DFT results

In5Ga2AsSb6 [P1], neutral In-on-Ga antisite (next to 2 As and 2 Sb), 28-atom cell, from the pure elements; r2SCAN; defect formation enthalpy ΔH_f: -0.19 eV
chalcopyrite CuAlTe2, Ni on the Al site (NiAl), with 10% nickel; PBEsol+DMFT; largest persistent d-electron local moment in the paramagnet: 0.543 μB; instantaneous d-shell moment (maximum over sites): 1.027 μB
Ti6Zn7 [R-3m]; PBEsol+DMFT; calculated VBM–CBM gap: 0.00 eV
PbSnSe2 [R3m], freestanding sheet, 2 monolayers; LDA (remark: doubtful); E_vac − E_F: 5.43 eV
Cu2InSeS2 [Cc], (010) surface, 5.8 Å film; PBEsol; E_vac − E_F: 5.64 eV
hexagonal Sb2Te; SOGGA; near-Fermi-level density of states (DOS, window half-width ≈ 0.4 eV): 0.167 states/eV per atom
4Hb-TaSe2; LDA; near-Fermi-level density of states (DOS, window half-width ≈ 0.4 eV): 0.583 states/eV per atom
HfTaSi [P4/nmm]; WC; near-Fermi-level density of states (DOS, window half-width ≈ 0.2 eV): 0.409 states/eV per atom
Mg2Rh [Cmcm]; PBEsol; near-Fermi-level density of states (DOS, window half-width ≈ 0.4 eV): 0.297 states/eV per atom
InTaO3 [C2/m]; r2SCAN (remark: without LO-TO splitting); highest phonon wavenumber at q = 0 (without LO–TO splitting): 924 cm⁻¹
CaNiSb2 [P4/nmm]; mBEEF (remark: doubtful: it includes the strain energy of another functional's geometry); formation energy per atom: -0.61 eV per atom
LuOBr [R-3m], freestanding sheet, 2 monolayers; rVV10; electron affinity: 3.51 eV
RhPt2Ni2Al5 [P4/mmm]; PET-OMat-S (machine-learned potential); compression modulus: 173 GPa
W3B2 (101) [P4/mbm], 8.4 Å slab; PET-MAD-S 1.6 (machine-learned potential); surface energy: 3.48 J/m^2
Ga2AlN2As [Imm2], In on the Al site (InAl), sublattice concentration 1/5; HSE06 (remark: doubtful: it includes the strain energy of another functional's geometry); ΔE_sub: 1.79 eV
Mo3VSe4Te4 [P3m1], neutral Te vacancy (Vac_Te) (site 3 of 4), pure-element reservoirs, 36-atom supercell; r2SCAN+rVV10; defect formation enthalpy ΔH_f: 2.70 eV